Computed values

crystal	case	theory	remark	result
Ge(111) with one H on every top Ge atom after H→Br exchange of 4.8 per nm²	reaction H(surface) + HBr(g) → Br(surface) + H2(g), in-plane supercell area: 1.25 nm2	HSE06//r2SCAN+rVV10	r2SCAN+rVV10 missed its lab check on metals	mean reaction energy between zero coverage and this coverage -0.61 eV; coverage-averaged reaction energy, 2.4 nm⁻² → this coverage -0.53 eV
partially F-substituted Si(100)-(2×1):Br (one Br per dimer atom, 6.8 Br nm⁻² exchanged for F)	reaction Br(surface) + HF(g) → F(surface) + HBr(g), in-plane supercell area: 1.18 nm2	r2SCAN+rVV10	this method missed its lab check on metals	mean reaction energy between zero coverage and this coverage -0.12 eV; coverage-averaged reaction energy, 5.1 nm⁻² → this coverage -0.09 eV
I-substituted H/4H-SiC(000$\bar{1}$) (one H atop each outermost C, 1.0 H per nm² replaced)	reaction H(surface) + HI(g) → I(surface) + H2(g), in-plane supercell area: 0.98 nm2	RPBE//r2SCAN+rVV10	r2SCAN+rVV10 missed its lab check on metals; on the hexagonally stacked one of this polytype's two terraces	mean reaction energy between zero coverage and this coverage 0.68 eV
initially bare Rh(100), after adsorbing 10.5 H per nm²	reaction 1/2 H2(g) → H(surface), 1.15 nm² cell	RPBE//r2SCAN+rVV10	r2SCAN+rVV10 missed its lab check; r2SCAN+rVV10's magnetism here may be an artefact	mean reaction energy between zero coverage and this coverage -0.34 eV; coverage-averaged reaction energy, 7.0 nm⁻² → this coverage -0.30 eV
Ir(111), with a quarter layer of O in fcc hollows (2×2), after adsorbing 3.9 F per nm²	reaction 1/2 F2(g) → F(surface), 1.02 nm² cell	RPBE//r2SCAN+rVV10	r2SCAN+rVV10 missed its lab check	mean reaction energy between zero coverage and this coverage -2.18 eV